hexagonal La2O3 [P-3m1], (10-11) surface, 8.9 Å film by WC (remark: doubtful: it includes the strain energy of another functional's geometry) => specific surface energy 1.1 J/m^2
orthorhombic HgO$_4$S [Pmn2$_1$], (1 0 0) facet, 9.8 Å film by SevenNet-l3i5 (machine-learned potential) => specific surface energy 0.2 J/m^2
tetragonal AlN$_2$Sc [P4/mmm], (1 1 0) facet, 12.9 Å film by r2SCAN => specific surface energy 1.1 J/m^2
CoNiGeSi [P21/m], (001) surface, 17.6 Å film by LDA (remark: doubtful: it includes the strain energy of another functional's geometry) => specific surface energy 2.0 J/m^2
hexagonal LuTe [P6$_3$/mmc], (10$\bar{1}$0) facet, 10.4 Å film by PET-OMAD-S (machine-learned potential) => specific surface energy 0.5 J/m^2
monoclinic BeSTeZn [Cm], (0 1 0) facet, 9.7 Å film by PET-OMat-S (machine-learned potential) => specific surface energy 0.2 J/m^2
tetragonal Pb$_2$SSe [P4/nmm], (1 0 0) facet, 8.6 Å film by PET-OMAD-S (machine-learned potential) => specific surface energy 0.3 J/m^2
orthorhombic NiSi$_2$Zr [Pmn2$_1$], (0 1 0) facet, 11.3 Å film by PBEsol => specific surface energy 2.3 J/m^2
monoclinic AlCu$_2$O$_4$Sc [C2/m], (0 1 0) facet, 4.5 Å film by LDA (remark: doubtful: it includes the strain energy of another functional's geometry) => specific surface energy 1.4 J/m^2
Cs2TiBrICl4 [I4mm], (100) surface, 3.7 Å film by LDA => specific surface energy 0.2 J/m^2
cubic Ta [Im$\bar{3}$m], (0 0 1) facet, 11.5 Å film by r2SCAN (remark: doubtful: it includes the strain energy of another functional's geometry) => specific surface energy 2.7 J/m^2; vs lab value: Ta (bcc, Im-3m): mean surface energy = 2.8 J/m²
α-Ga$_2$O$_3$, (0001) facet, 9.1 Å film by revPBE (remark: doubtful: it includes the strain energy of another functional's geometry) => specific surface energy 0.9 J/m^2